Formula; Case; Theory; Remark; Result
the reaction TiHNCl* → TiHN* + Cl* on N/Ti-terminated TiN(100); -; harmonic transition-state theory on r2SCAN+rVV10//rev-vdW-DF2; the same calculation in rev-vdW-DF2 missed its lab check on barriers; "log10 kf(200 °C) in s⁻¹ -2.6; log10 kf(300 °C) in s⁻¹ 0.1; log10 kf(400 °C) in s⁻¹ 2.0; log₁₀(k_−1/s⁻¹), reverse step, per site with θ = 1 for each reacting adsorbate, T = 300 °C 11.2"
SrRuO3/t-PbZr0.5Ti0.5O3 (P4mm)/SrRuO3 (001) junction with RuO2-terminated electrodes at zero bias (short circuit); 17 cation planes thick, ending in PbO, ordered alloy, cubic perovskite SrRuO3 strained to fit the film, abrupt single-domain model; LDA on r2SCAN+rVV10 geometries; "not checked against measurements; sensitive to spin"; out-of-plane internal field E_int in the film (positive if parallel to the polarization) -3.1 MV/cm
reaction Ir(Me-amd)(CO)* → Ir(Me-amd)* + CO* on Ir(111); Me-amd: N,N'-dimethylacetamidinate; optB88-vdW//rev-vdW-DF2; the same calculation in rev-vdW-DF2 missed its lab check; intrinsic activation energy of the surface step, from the adsorbed reactant 0.54 eV
amorphous In-Ga-Zn oxide (In:Ga:Zn = 2:3:1); O atom (of those within 4 Å) whose 1s level changes most at an O vacancy holding one H (charge +1); LAK ΔSCF on r2SCAN geometries; "not checked against measurements; a learned potential made the glass; some sites include a lasting rearrangement of the glass"; 1-standard-deviation spread of the O 1s XPS chemical shift over 6 sites 0.35 eV
non-crystalline HfO2 layer over a non-crystalline In2O3 underlayer; "Hf atom (bonded to 6 O at 1.94 to 2.49 Å; 3.0 Å from the defect's centre; 0.6 Å into the amorphous HfO2 from the interface) at an O vacancy with added 2 H (charge +4; 2.1 Å into the amorphous In2O3 from the interface) in a stack"; r2SCAN ΔSCF on HSE06 geometries; "atoms' shifts narrowly missed their lab check; one small model of the interface; the passivant doesn't stay bonded at the defect; the frozen core made Hf's shifts 21% too large in test molecules"; Hf 4f BE shift vs. the same atom without the defect 0.97 eV
gaseous NbCl5(CO); name: carbonylpentachloroniobium; binary-encounter-Bethe (BEB) theory on Hartree-Fock orbitals with an ωB97M-V threshold; "not checked against measurements; Hartree-Fock's electronic state may differ from DFT's"; "maximum total electron-impact ionization cross section 20.5 Å²; position of the maximum in the electron ionisation cross-section 76 eV"
Sn at the coincidence interface of Cu(111) with Al-terminated wurtzite AlN(0001); one solute atom per 0.72 nm², matched at 13:9 surface cells, rotated by 13.9°, AlN strained by -2.2% and -2.2%; r2SCAN; "this method missed its lab check; an idealized interface, with no sites tried inside the AlN; the conductor would break within itself first; includes a transfer of charge that parted faces wouldn't have"; "solute-induced change in the work of separation per solute atom in the Rice-Wang model, solute on the AlN side after fracture (negative = embrittling) -1.01 eV; change in work of separation per unit area, solute on the AlN fracture surface -0.22 J m⁻²"
reaction Ru(chd)(CO)3* + O* → Ru(chd)(CO)2* + CO2* on Ru(0001); chd: 1,3-cyclohexadiene; harmonic transition-state theory on RPBE//rev-vdW-DF2; only an estimate, as no saddle converged; "log10 of the forward rate coefficient in s⁻¹ per surface site at 200 °C, for unit coverages of the reactants -1.2; log10 of the forward rate coefficient in s⁻¹ per surface site at 300 °C, for unit coverages of the reactants 1.6; log10 of the forward rate coefficient in s⁻¹ per surface site at 400 °C, for unit coverages of the reactants 3.6; log₁₀(k_−1/s⁻¹), reverse step, per site with θ = 1 for each reacting adsorbate, T = 300 °C 7.2"